Calculated properties

ωB97M-V//ωB97X-D3(BJ) run on gas-phase dissociation V(NHMe)4⁺ → V(NHMe)3⁺ + NHMe (remark: not checked against measurements) finished: dissociation energy D_0 = 2.97 eV
rev-vdW-DF2 run on reaction Ru(cymene)(tmm)* + O* → Ru(tmm)* + cyclo[C(CH(CH3)2)CH(O)CHC(CH3)CHCH]* on Ru(0001) precovered with 7.5 O per nm², 1.59 nm² cell, cymene: p-cymene, tmm: trimethylenemethane (remark: this method missed its lab check on clean surfaces' barriers; the clean surface's value is doubtful; only an estimate, as no saddle converged; the clean surface's cell may differ in width; it binds differently on the clean surface) finished: difference in gas-referenced transition-state energy between the covered and clean surfaces (covered − clean) = 1.06 eV
DD-r2SCAN run on CuAu-type InGaAs2, point defect Ta_Ga, ordered alloy, lowest-energy configuration for each charge state (remark: not checked against measurements) finished: relaxation volume in charge state +1 with the Fermi level at the valence band maximum = 8.2 Å3, relaxation volume in charge state +1 with the Fermi level at the conduction band minimum = 24.1 Å3, dE_f/dε_∥ ((001) biaxial strain, tension positive, charge state +1, E_F = E_VBM) = -95 meV/%, slope of defect formation energy vs. tensile strain, uniaxial stress loading along tetragonal [100], charge +1, Fermi level at VBM = -47 meV/%
DD-PBE0 on HSE06 geometries run on HfO2 [Pca21], C on O's site next to La on Hf's site, charge 0, spin 1/2, on the O site with 4 Hf at a mean 2.18 Å, about C1 symmetry, nucleus: La with 7 O at 2.28 to 2.77 Å and 1 C at 2.58 Å, part of the defect, 2.58 Å from the atom with the most spin (remark: the electron may be partly the host's own) finished: local spin population from Voronoi analysis = 0.017 electrons
HSE06 ΔSCF on r2SCAN+rVV10 geometries run on β-Si3N4(0001) with 6.0 OH and 6.0 NH per nm², C atom (in C11H24HfN3; bonded to 3 H and N; one of 6 alike) of reacted HfCp(NMe2)3 (turned into C11H24HfN3 (with H from the slab, on O)), coverage 0.67 per nm² (remark: its lab check passed, but had no case like this; the surface is metastable, as it has a lower form; other products may be lower) finished: C 1s core-level binding energy (CLBE, from the surface's pre-adsorption vacuum level, aligned to one measured peak) = 290.72 eV
G0W0@ωB97X-D3(BJ)//ωB97X-D3(BJ) run on gaseous BF(NH3), name: amminefluoroboron (remark: not checked against measurements) finished: binding energy of occupied level 5 counted down from the HOMO, degenerate levels counted once = 20.4 eV, binding energy of occupied level 6 counted down from the HOMO, degenerate levels counted once = 27.9 eV, binding energy of occupied level 7 counted down from the HOMO, degenerate levels counted once = 39.4 eV
HISS run on diamond cubic elemental silicon, Bi_Si–Si_i pair, net magnetization 0 μB (q = +3), 1 μB (q = +2) (remark: one charge is never the lowest (negative U); the pair isn't bound at some charges; such values missed their lab check) finished: Franck–Condon shift d_FC in charge state +3, from the geometry of charge state +2 = 0.38 eV, Huang–Rhys factor in charge state +3, starting from the geometry of charge state +2 = 20, effective phonon frequency ħΩ for charge state +3 in the +3/+2 configuration coordinate diagram = 19 meV, Franck–Condon shift d_FC in charge state +2, from the geometry of charge state +3 = 0.25 eV, Huang–Rhys factor in charge state +2, starting from the geometry of charge state +3 = 12, effective phonon frequency ħΩ for charge state +2 in the +3/+2 configuration coordinate diagram = 20 meV
rev-vdW-DF2 run on reaction NiCp(NO)* → Ni(Cp)* + NO* on Al/Ni-terminated NiAl(110) precovered with 12.8 Al per nm², in-plane cell area 0.94 nm² (remark: the surface itself rearranges) finished: d_TS(Ni-N), breaking bond = 2.80 Å, magnitude of the imaginary frequency at the transition state in the rigid-slab approximation = 63 cm⁻¹, ZPE correction to the forward barrier = -0.01 eV
rev-vdW-DF2 run on pristine (110) surface of rutile GeO2, ordered monolayer of the thiol C18H38S (R-SH → RS* + H*, R = octadecyl, H* on a surface anion), 2.8 molecules per square nanometre, with 1 in the computational cell (remark: this kind of calculation missed its lab check; sensitive to the slab's thickness; such tilts were far too large) finished: chain tilt θ_t away from the perpendicular to the surface = 61 deg
DFT-PBEsol run on tetragonal rutile tin(IV) oxide, Ag hopping between interstitial positions, path: the lowest for long-range travel along one line, charge +2 (remark: the supercell may bias an open shell's anisotropy; not checked against measurements) finished: rate of change of the diffusion barrier with equibiaxial tensile strain in the (001) plane = 0 meV/%, change in migration barrier per unit tensile strain, uniaxial stress along [100] = 0 meV/%
r2SCAN on HSE06 geometries run on rutile titanium(IV) oxide, point defect Ni_Ti, charge +1, spin 1/2, about C1 symmetry, nucleus: Ti with 6 O at 1.82 to 2.24 Å, 2.24 Å from the atom with the most spin (remark: not checked against measurements; this charge is never the stable one; the ground state is unsure) finished: ⁴⁷Ti QCC = 21.3 MHz
r2SCAN ΔSCF run on h-BN [P63/mmc], N on B's site next to O on N's site, at the measured lattice, charge -1, atom: O with 2 B at 1.37 Å, part of the defect (remark: such values missed their lab check) finished: O 1s core-level binding energy shift relative to substitutional O on the N site in charge state +1 = -5.06 eV, initial-state term of ΔE_B(O 1s) (reference: O on the N site, defect charge +1) = -5.24 eV, final-state relaxation contribution to the O 1s BE shift (reference: O on the N sublattice at charge +1) = 0.18 eV
r2SCAN+SOC run on Nb5B6 [Cmmm], with the a axis shorter than b (remark: not checked against measurements) finished: λ = 0.332, λ_tr along the a axis = 0.328, electron–phonon transport coupling parameter λ_tr for current along b = 0.342, λ_tr,c = 0.344, ω_log = 36.0 meV
r2SCAN+rVV10 run on bare TiN(100), surface Ti atom (bonded to 5 N, and to N of the adsorbate; 0.1 Å below the adsorbate-free surface's top heavy atom) beside intact adsorbed HNEtMe, coverage 0.86 per nm² finished: d_min(Ti–N) = 2.09 Å, longest Ti–N bond length = 2.14 Å, Ti(surface)-N(adsorbate) bond distance = 2.36 Å
DFT-HSE06 run on B1 magnesium monoxide, point defect C_O, net magnetization 1 μB (q = -1), 0 μB (q = -2) (remark: the carrier changes its orbital on the way; such barriers missed their lab check, and real ones can be far lower) finished: electron capture barrier E_b (classical, CCD, initial charge state q = -1) = 0.06 eV, electron capture barrier from Marcus theory (initial charge state -1) = 0.06 eV
DFT-r2SCAN run on α-aluminum(III) oxide, point defect W_i, net magnetization 2 μB (q = +2), 1 μB (q = +1) (remark: such energies were too low in their lab check) finished: E_em^vert (e⁻ capture, initial q = +2) = 1.35 eV, E_abs for electron photoemission to the conduction band from q = +1 (vertical) = 3.54 eV, vertical photoluminescence energy for hole capture at charge +1 = 3.61 eV, vertical excitation energy from the VBM to the defect level, initial charge state +2 = 5.80 eV
HSE06 ΔSCF on r2SCAN+rVV10 geometries run on am-SiO2 with a surface OH concentration of 4.1 per nm², O atom (in CH3O3S; bonded to S; one of 2 alike) of the adsorbed product of the step OH* + MeSO3H → O3SMe* + H2O, at a coverage of 0.69/nm² (remark: not checked against measurements; one small patch, and a learned potential made the glass; the surface is metastable, as it has a lower form; the product may have lower forms) finished: ΔBE(O 1s) relative to gas-phase MeSO3H (O bonded to S) = -0.22 eV
DFT-r2SCAN run on amorphous In-Zn oxide (In:Zn = 2:1), O atom (bonded to 3 In at 2.06 to 2.16 Å), defect-free, quenched sample 5 (remark: such values missed their lab check; a learned potential made the glass) finished: ¹⁷O QCC (C_Q) = 5.21 MHz, asymmetry parameter of the nuclear quadrupole interaction = 0.53
HSE06 ΔSCF on r2SCAN geometries run on non-crystalline In–Ga–Zn oxide with [In]:[Ga]:[Zn] = 3:2:1, O atom (of a hydroxyl; neighbours Ga at 1.86 Å (which has 4 O), In at 2.19 Å (6 O); H at 0.995 Å; 1.0 Å from the defect) at interstitial H (charge +1; as a hydroxyl; nearest metals Ga at 2.5 Å, In at 2.7 Å, Zn at 2.8 Å, Ga at 3.1 Å and In at 3.1 Å) (remark: a learned potential made the glass; includes a lasting rearrangement of the glass; without the cell's charged background, about 0.2 eV higher per unit of positive charge) finished: O 1s core-level shift (CLS) from the mean O binding energy in the pristine film = 2.12 eV
DFT-PBEsol run on orthorhombic antipolar ZrO2 (space group No. 61, Pbca) containing strontium on 6.25% of its cation sites and charge-balancing oxygen vacancies on 3.12% of its O sites, epitaxially strained to the (111) plane of the polar phase at +2% biaxial strain, in its own lowest-energy orientation, single Zr30Sr2O62 SQS (remark: not checked against measurements) finished: shortest pseudocubic lattice parameter = 5.093 Å, median of the three pseudocubic lattice parameters = 5.164 Å, longest pseudocubic lattice constant = 5.305 Å
DFT-r2SCAN run on amorphous In-Zn oxide (In:Zn = 1:1), In atom (bonded to 5 O; 2.65 Å from the defect) at an O vacancy holding two H (charge +2; as one H on metal and a hydroxyl; the missing O was bonded to 3 In; nearest metals In at 1.9 Å, In at 2.3 Å, In at 2.7 Å, Zn at 3.3 Å and Zn at 3.4 Å) (remark: such values missed their lab check, which had only other elements; a learned potential made the glass; includes a lasting rearrangement of the glass) finished: ¹¹⁵In nuclear quadrupole coupling constant (C_Q) = -231 MHz, asymmetry parameter of the nuclear quadrupole interaction = 0.31
rev-vdW-DF2 run on ring opening of adsorbed cyclo[CCHCHCHCH] to adsorbed CHCHCHCCH on the mixed Co/Si-terminated CoSi2(110) surface (remark: the saddle is mainly another motion than the bond's breaking) finished: length of the breaking C-C bond at the TS = 3.06 Å, magnitude of the imaginary frequency at the transition state in the rigid-slab approximation = 177 cm⁻¹, net atomic Bader charges summed over the adsorbate in the transition state = -2.44 e, ZPE correction to the forward barrier = -0.14 eV
ωB97X-D3(BJ) run on product complex of the gas-phase reaction Ti(CH3CH(CH3)O)4 + SiH4 → Ti(CH3CH(CH3)O)3(SiH3) + CH3CH(CH3)OH (silylation), 2S+1 = 1 finished: entropy minus the summed entropies of the isolated reactants, all at 1 bar and 298 K = -135.8 J/(mol K), net charge of the first reactant fragment from Hirshfeld population analysis = 0.02 e
optB88-vdW//rev-vdW-DF2 run on reaction chd* → cyclo[CH2CHCHCHCHCH]* + H* on Mo(110) precovered with 1.1 PhMe per nm², 1.75 nm² cell, chd: 1,3-cyclohexadiene (remark: the same calculation in rev-vdW-DF2 missed its lab check on clean surfaces' barriers) finished: barrier height from the adsorbed reactant to the transition state = 0.24 eV
DD-PBE0 on HSE06 geometries run on cubic diamond (carbon), point defect Ni_C, -1 charge state, S = 3/2, nearly tetrahedral (Td) symmetry finished: total spin population on the C atoms = 1.61 electrons, total spin population on the Ni atoms = 1.39 electrons
DFT-HSE06 run on HfZrO4 [Pc], W on Hf's site, polar orthorhombic phase, Hf and Zr in alternate (001) planes, charge +1, spin 1/2, about C1 symmetry, nucleus: Hf with 7 O at 2.02 to 2.26 Å, 3.79 Å from the atom with the most spin (remark: hardly checked against measurements for such a metal; the isotropic part lacks core polarization) finished: isotropic component of the ¹⁷⁷Hf hyperfine tensor = 1.88 MHz, ¹⁷⁷Hf dipolar HFC A_dip (A∥ = A_iso + 2A_dip) = 0.22 MHz
DFT-r2SCAN run on titanium monosilicide (TiSi) [Pnma], He hopping between interstitial positions, at the highest-energy transition state for diffusion along [010], He coordinated by 2 Ti and 2 Si (remark: rough, from a coarse k-mesh) finished: relaxation volume ΔV_rel = 7.7 Å3
r2SCAN+rVV10 run on O-deficient orthorhombic Pca2_1 Hf0.75Zr0.25O2 with uncompensated vacancies on 6.25% of the O sites, zero stress, one Hf24Zr8O60 SQS supercell, coherent switching, oxygen moving across the cation planes, Pbcm pathway (remark: not checked against measurements) finished: activation barrier for ferroelectric switching = 120.4 meV per formula unit, energy difference between the reversed and initial states at fixed dopant positions = 8.8 meV per formula unit, P_s = ΔP/2 along the c axis = 64.8 μC cm⁻²
ωB97M-V/SMD//B3LYP-D4 run on Mo-O bond breaking by HF2⁻(aq) in MoO3 modeled as a MoO2(OH)-OMoO2OH cluster, extra explicit waters: 3, etchant: 1 M, path: new group binds to the metal first (remark: this method missed its lab check; a lower path may exist; the metal has fewer neighbors than in many solids, so may react far more easily than its film; the metal may hold too few waters; ωB97M-V's barriers on metals are below measured ones; forms with a further bridge, which can be much lower, were left out) finished: gas-phase electronic component of the free-energy barrier at 25 °C = 29.6 kJ mol⁻¹, ΔΔG‡_solv (continuum model, 25 °C) = -6.9 kJ mol⁻¹, ZPE contribution to ΔG‡ at 25 °C = -1.8 kJ mol⁻¹, thermal correction to ΔH‡ at 25 °C (ZPE not included) = -5.7 kJ mol⁻¹, entropic contribution (−TΔS‡) to the Gibbs free energy of activation at 25 °C = 10.7 kJ mol⁻¹
DFT-HSE06 run on m-zirconium(IV) oxide, point defect Ir_Zr, charge +1, spin 1, about C1 symmetry, nucleus: Zr with 7 O at 2.02 to 2.37 Å, 3.43 Å from the atom with the most spin (remark: the ground state is unsure) finished: local spin population from Voronoi analysis = 0.003 electrons, site-projected net spin of s character (PAW sphere) = 0.001 electrons, p-orbital spin population in the atom's PAW sphere = 0.001 electrons, N_d↑ − N_d↓ in the atom's PAW sphere = 0.001 electrons
r2SCAN+rVV10 run on MoO2Cl2 adsorbed on bare Ag(111), coverage 0.87 per nm², intact finished: E_def,surf = 0.04 eV, deformation energy of the adsorbate = 1.80 eV, interaction energy of adsorbate and substrate frozen in their adsorbed geometries = -2.80 eV, nonlocal dispersion component of E_ads = -0.51 eV, ΔZPVE upon adsorption = -0.01 eV, ω_max of the adsorbate (harmonic) = 924 cm⁻¹
rev-vdW-DF2 run on Si0.5Ge0.5(100), with OH on each dimer's Si and H on its Ge, on alternate sides of the row, band of the O-H stretch of OH bonded to Si (3 modes per cell) at the reacting site before the step O-H* + SiMe3(NMe2) → O-SiMe3* + HNMe2, 1.2 nm² cell (remark: not checked against measurements; one random arrangement of the alloy) finished: infrared intensity per cell for polarization perpendicular to the surface = 38 km/mol